Calculated properties

Task: estimate the r2SCAN+rVV10 result for a freestanding ZrO2 membrane with (001) faces and 6 cation layers, derived from the antipolar orthorhombic Pbca polymorph (top and bottom surfaces each with 5 H2O added per 53 Å², Miller indices of the 10.1 × 5.3 × 5.1 Å cell) (remark: not checked against measurements; some molecules are loosely bound and turn easily; sensitive to the arrangement of H).
Answer: magnitude of the difference between its faces' vacuum levels 1.04 eV and change in ionisation energy from the bare film (from the bulk band edge, mean of both faces) -1.13 eV

Task: estimate the binary-encounter-Bethe (BEB) theory on Hartree-Fock orbitals with an ωB97M-V threshold result for gaseous SnCl3(NEt2) (name: trichloro(diethylamido)tin) (remark: not checked against measurements).
Answer: electron-impact ionization rate coefficient (Maxwellian electrons, kT = 2 eV) 4.2e-16 m³/s, electron-impact ionization rate coefficient (Maxwellian electrons, kT = 3 eV) 3.8e-15 m³/s, electron-impact ionization rate coefficient (Maxwellian electrons, kT = 5 eV) 2.8e-14 m³/s and electron-impact ionization rate coefficient (Maxwellian electrons, kT = 10 eV) 1.6e-13 m³/s

Q: What does ωB97M-V/C-PCM//B3LYP-D4 give for the aqueous cleavage of the Ge-N bond of Ge(OH)3-NHGeH3 (a cluster model of germanium oxynitride) by HF (3 additional explicit water molecules, 1 M etchant, associative mechanism) (remark: this method missed its lab check; the change with temperature is unreliable)?
A: The log10 of the Eyring rate per bond in s⁻¹ (80 °C, 1 mol/L of etchant) is 6.5.

Task: estimate the DFT-r2SCAN result for a regular Si-Si bond with added 2 H near the interface of SiO2 on Si(001) (model 2) (1.9 Å into the Si from interface 1) (remark: one site in one model; one charge is only metastable; the same calculation in HSE06 missed its lab check).
Answer: transition level above valence band of Si (+2/+1) -0.04 eV

Q: What does rev-vdW-DF2//r2SCAN+rVV10 give for the reaction La* + F* + HCl(g) → LaCl* + HF(g) at a top La atom (originally bonded to 9 F) on LaF3(0001) (periodic surface cell, 1.33 nm² in area) (remark: not checked against measurements)?
A: The reaction energy of the ligand's uptake is -0.10 eV.

Task: estimate the scalar-relativistic r2SCAN result for a neutral Kr atom interacting with a neutral Lu atom in vacuum (lowest-energy electronic solution found, interaction potential in units of the bare nucleus–nucleus Coulomb energy) (remark: not checked against measurements).
Answer: screening function (3.75 Å apart) 1.66e-06

Q: What does RPBE//rev-vdW-DF2 give for the reaction CH3COH* → CH3CO* + H* on Rh(111) (remark: not checked against measurements)?
A: The reaction energy (each species adsorbed separately) is -0.47 eV.

Q: What does ωB97X-D3(BJ) give for gaseous P(OH)3 (name: trihydroxyphosphine)?
A: The shortest P-O distance (center to ligand) is 1.614 Å, the longest P-O distance (center to ligand) is 1.647 Å, the smallest O-P-O angle is 96 degrees and the largest O-P-O angle is 103 degrees.

Task: estimate the r2SCAN on HSE06 geometries result for Au_Si in Si (charge +1, spin 1, about Cs symmetry, nucleus: Si with 4 Si at 2.35 to 2.36 Å, 5.95 Å from the atom with the most spin, mean of 2 alike) (remark: the ground state is unsure; the isotropic part lacks core polarization).
Answer: isotropic ²⁹Si hyperfine coupling a -9.53 MHz and axial ²⁹Si hyperfine coupling b (A∥ = a + 2b) -2.06 MHz

Task: estimate the DFT-HSE06 result for interstitial F next to interstitial H in monoclinic HfO2 (P21/c) (net spin 1 μB at charge -1 and 0 μB at charge -2, in a metastable form at charge -1) (remark: one charge is never the lowest (negative U); the pair isn't bound at some charges; the host also self-traps holes; such values missed their lab check).
Answer: emission width at 0 K (hole capture at charge -2) 0.55 eV

Q: What does DFT-r2SCAN give for 4H-SiC (P63mc) (4H polytype, quasi-cubic (k) C site)?
A: The distance from C to Si (the 4 nearest Si) is 1.89 Å and the stretching force constant between C and Si (the 4 nearest Si) is 10.1 eV/Å².

Q: What does LAK ΔSCF on r2SCAN geometries give for an added O atom (bonded to 2 Hf at 2.03 to 2.17 Å and 2 Ti at 2.07 to 2.51 Å; 2.0 Å into the monoclinic HfO2(010) from the electrode's outer plane) at interstitial O (2.0 Å into the monoclinic HfO2(010) from the electrode's outer plane) in a stack of monoclinic HfO2(010) between TiN(001) electrodes with 3.7 more O per nm² (remark: atoms' shifts narrowly missed their lab check; one small model of the interface; includes a wider rearrangement of the stack; the shift's zero is unsure by a few tenths of an eV)?
A: The core-level O 1s binding-energy shift (relative to the mean line 3 to 5.5 Å from the metal in the monoclinic HfO2(010) without the defect) is -0.74 eV.

Q: What does transition-state theory on r2SCAN+rVV10 give for the reaction HfCpCl3 → Hf(C5H5)Cl2* + Cl* (HfCpCl3 = trichloro(cyclopentadienyl)hafnium) on clean TiN(100) surface (surface cell area 1.16 nm², p = 10 Pa) (remark: this method missed its lab check on sticking probabilities; the product can fall back, so it assumes a further step that takes 1 s)?
A: The log10 of the net rate per site in s⁻¹, ignoring competing reactions (150 °C) is -0.9, the log10 of the net rate per site in s⁻¹, ignoring competing reactions (250 °C) is -0.5, the log10 of the net rate per site in s⁻¹, ignoring competing reactions (350 °C) is -0.3 and the log10 of the net rate per site in s⁻¹, ignoring competing reactions (450 °C) is -0.1.

Task: estimate the ωB97M(2) with measured sublimation enthalpies result for the reaction Ir(acac)3(g) + 9 (CH3)2NNH2(g) → Ir(s) + 9 CH3NCH2(g) + 9 HCN(g) + 6 CO(g) + 39/2 H2(g) (acac: acetylacetonate) (remark: the same calculation in ωB97M-V missed its lab check).
Answer: reaction enthalpy at 298 K 17.94 eV

Task: estimate the rev-vdW-DF2 result for loss of one I atom from adsorbed SiH2I to the surface, forming SiH2* and I*, on Si-terminated WSi2(112) in the tetragonal phase (remark: this method missed its lab check; no saddle, as the path falls straight to the products).
Answer: energy of the proposed path's top above the adsorbed reactant 0.11 eV

Q: What does r2SCAN+rVV10 give for single Mg atom on Te-deficient freestanding monolayer 1H-MoTe2, one Te atom removed from the top surface (transition-state structure for through-plane migration across the sheet)?
A: The deformation energy of the sheet is 3.52 eV.

Q: What does optB88-vdW//r2SCAN+rVV10 give for a full inhibitor layer of (dimethylamino)trimethylsilane (bound by SiMe3(NMe2) + H* → SiC3H9* + C2H7N) on Cu2O(100) with 5.6×10¹⁴ cm⁻² bridging OH (copper native oxide model) (2.8 molecules per nm² in a 1.43 nm² surface cell) (remark: r2SCAN+rVV10 missed its lab check on layers' densities and losses)?
A: The mean reaction energy per molecule is -0.98 eV and the reaction energy of putting back the most weakly held molecule is -0.97 eV.

Task: estimate the PBE0-D3(BJ)//ωB97X-D3(BJ) result for the gas-phase dissociative ionization e⁻ + Nb(SiH3)Cl4 → Nb(SiH3)Cl3⁺ + Cl + 2 e⁻ (remark: not checked against measurements).
Answer: thermochemical threshold energy at 0 K 10.99 eV

Task: estimate the r2SCAN+rVV10 result for the etch step (*Ge)(*Si)GeCl2 + HCl(g) → (*Si)GeCl3 + *GeH (HCl breaking the Ge-Ge back bond; once the site has reacted with 1 HCl) on Si0.5Ge0.5(100)(2×1) with two Cl per dimer (one on each atom) (at the Ge that starts bonded to Cl at 2.17, Cl at 2.18, Si at 2.41 and Ge at 2.45 Å, whose 2.45 Å bond breaks, 1.22 nm² cell) (remark: this method missed its lab check on barriers; includes the strain of a crowded layer; one random arrangement of the alloy).
Answer: activation barrier (from the adsorbed state) 1.72 eV, transition-state energy (relative to the separated reactants) 1.54 eV, reverse barrier 1.56 eV and overall barrier (largest rise from any state to a later one) 1.72 eV

Q: What does HSE06 on r2SCAN geometries give for an In atom (bonded to 6 O; 3.78 Å from the defect) at interstitial H (charge +1; as a hydroxyl; nearest metals Zn at 2.5 Å, In at 2.6 Å, Ga at 2.6 Å, In at 2.7 Å and In at 3.0 Å) in amorphous In-Ga-Zn oxide (In:Ga:Zn = 4:1:1) (remark: such values missed their lab check, which had only other elements; a learned potential made the glass)?
A: The quadrupole coupling C_Q of ¹¹⁵In is -272 MHz.

Q: What does DFT-r2SCAN give for C trapped at a vacancy of Sc in Al3Sc (Pm-3m) (C next to 4 Al and 1 Sc) (remark: rough, from a coarse k-mesh)?
A: The relaxation volume is -1.1 Å³.

Task: estimate the harmonic transition-state theory on RPBE//rev-vdW-DF2 result for the reaction MoF4* → MoF3* + F* on Mo/Si-terminated tetragonal MoSi2(110).
Answer: log10 of the forward rate constant in s⁻¹ (200 °C) 4.6, log10 of the forward rate constant in s⁻¹ (300 °C) 6.0, log10 of the forward rate constant in s⁻¹ (400 °C) 7.0 and log10 of the backward rate constant in s⁻¹ (300 °C, per site at unit coverages) 5.5

Task: estimate the ωB97M-V//ωB97X-D3(BJ) result for the gas-phase dissociation Ta(NtBu)(NMe2)2⁻ → Ta(NMe2)2 + NtBu⁻ (remark: not checked against measurements).
Answer: dissociation energy at 0 K 6.06 eV

Task: estimate the transition-state theory on optB88-vdW//r2SCAN+rVV10 result for Mo(CO)6 adsorbed on amorphous InGaZnO4 with 6.9 OH per 100 Å² of surface (surface cell area 1.16 nm², p = 10 Pa) (remark: not checked against measurements; one patch of a glass that a learned potential made; the slab has a lower form).
Answer: log10 of the equilibrium fractional coverage by the intact molecule, ignoring reactions (250 °C) -5.2

Q: What does rev-vdW-DF2 give for CH3CH2CH2CH2 adsorbed on Si-terminated NbSi2(10-12) (remark: this method missed its lab check)?
A: The formation energy (against CH4(g) and H2(g)) is 1.66 eV.

Task: estimate the RPBE result for Mo(110)-supported Ti5 cluster (adsorption only, no surface reaction) (remark: the same calculation in r2SCAN+rVV10 missed its lab check).
Answer: energy of the heaped or upright form less the flat-lying form 1.65 eV

Task: estimate the HSE06-D3(BJ)//r2SCAN+rVV10 result for the reaction HCOOH → O2CH* + H* (by O-H scission, opening one of the surface's Si-N bonds) on amorphous Si3N4 film surface with NH2 and NH site densities of 4.3 and 4.3 nm⁻², respectively (1.16 nm² of surface per supercell) (remark: r2SCAN+rVV10 missed its lab check on barriers; its edge-sharing tetrahedra may be unusually reactive; one patch of a glass that a learned potential made; the saddle may be that of another motion; the slab has a lower form).
Answer: activation barrier (from the adsorbed state) 0.43 eV, transition-state energy (relative to the separated reactants) -0.60 eV and largest barrier from a minimum on the path itself 0.41 eV

Task: estimate the r2SCAN-D4//ωB97X-D3(BJ) result for dissociative electron attachment to gas-phase CoCl3 yielding Cl⁻ and CoCl2 (remark: not checked against measurements).
Answer: thermochemical threshold energy at 0 K -1.04 eV

Q: What does transition-state theory on ωB97M(2)//PBE0-D3(BJ) give for the gas-phase reaction AlH2(NiPr2) → AlH2(NHiPr) + propene (remark: not checked against measurements)?
A: The log10 of the high-pressure rate constant in s⁻¹ (200 °C) is -19.4, the log10 of the high-pressure rate constant in s⁻¹ (300 °C) is -13.6 and the log10 of the high-pressure rate constant in s⁻¹ (400 °C) is -9.6.

Task: estimate the DFT-PBEsol result for Lu,Nb co-doped antipolar orthorhombic Pbca HfO2 with 6.25% Lu and 6.25% Nb on the cation sites (fully relaxed Hf28Lu2Nb2O64 supercell, one special quasi-random structure) (remark: not checked against measurements).
Answer: shortest edge of the pseudocubic cell 4.994 Å, middle edge of the pseudocubic cell 5.051 Å and longest edge of the pseudocubic cell 5.219 Å

Task: estimate the optB88-vdW//rev-vdW-DF2 result for H elimination from adsorbed cyclo[CCHCHCHCH] to adsorbed cyclo[CCCHCHCH] plus adsorbed H on the Si-terminated TaSi2(10-12) surface (remark: the same calculation in rev-vdW-DF2 missed its lab check).
Answer: activation barrier from the adsorbed reactant 1.01 eV

Q: What does HSE06 on r2SCAN+rVV10 geometries give for a (110) superlattice of rutile TiO2 and GeO2 (1 and 3 cation planes in turn, stress-free, space group Pmmm) (remark: not checked against measurements)?
A: The computed band gap is 3.30 eV.